Li2VO(P2O7) (P21/c) / r2SCAN+U / V/N: 10.9 Å³ per atom